Simulation summary

FeRhCoGa (space group F-43m), (110) surface plane, slab thickness = 4.1 Å by optPBE-vdW => magnetic moment per atom 1.18 Bohr magnetons per atom
MnAuO3 (space group P2_1/m), (100) surface plane, slab thickness = 17.8 Å by r2SCAN+rVV10 (remark: not the ground state; doubtful: it includes the strain energy of another functional's geometry) => surface energy σ 1.56 J/m2
Ba5Au2O8 (space group I4/mmm) by r2SCAN => average electron effective mass 0.58 m_e
Ag4Hg2SiGeS6Te2 (space group Pm) by PET-OMat-S+D3(BJ) (machine-learned potential) => mean atomic volume 24.0 Å^3/atom
Ge5Si2C (space group Cmm2) by PBEsol => mean atomic volume 18.9 Å^3/atom
YIr4Ga6 (space group I-42m), (001) surface plane, slab thickness = 9.2 Å by MS0 => calculated band gap 0.00 eV
PdIn (space group C2/m), (100) surface plane, slab thickness = 12.2 Å by r2SCAN => electron work function 4.29 eV
Rb6Tl3AsP2 (space group C2) by MACE-MPA-0+D3(BJ) (machine-learned potential) => mean atomic volume 36.7 Å^3/atom
Co5Ni2 (space group C2/m) by PBEsol => isotropic aggregate VP 6.524 km/s, vt (polycrystal) 3.573 km/s, Debye characteristic temperature from elastic data 543.4 K
RhAg3Zn4 (space group P4/mmm), neutral zinc-on-silver antisite defect (Zn_Ag) (14-fold site), 32 atoms per supercell by r2SCAN => average outward displacement of the defect's nearest neighbors -0.026 Å, maximum host-atom displacement 0.255 Å
CaLa3Se4 (space group Cmmm), neutral selenium self-interstitial (Se_i), 32 atoms per supercell by r2SCAN => density of states within about 0.4 eV of the Fermi energy 0.434 states/eV per atom
Pd12Zn3Bi (space group P4/mmm) by r2SCAN+SOC => density of states within about 0.4 eV of the Fermi energy 0.733 states/eV per atom
AgSnMnTe3, thin film exposing the (001) face, ≈9-Å-thick layer with the outermost Te substituted by Se, indices in the ordered crystal's lattice basis by PBEsol => largest local spin magnetic moment μ_spin 3.868 Bohr magnetons
Au7Zn (space group Fm-3m), gallium dopant on a zinc site (Ga_Zn), site fraction 1/4 by MS-B86bl => density of states within about 0.4 eV of the Fermi energy 0.319 states/eV per atom
PdNiGe (space group P2_1/m) by BEEF-vdW => density of states within about 0.4 eV of the Fermi energy 0.239 states/eV per atom
MnRuCoSi (space group F-43m), (110) surface plane, slab thickness = 8.1 Å by PBEsol => density of states within about 0.2 eV of the Fermi energy 0.847 states/eV per atom, spin polarisation near the Fermi level 36.06 %, largest local spin magnetic moment μ_spin 3.374 Bohr magnetons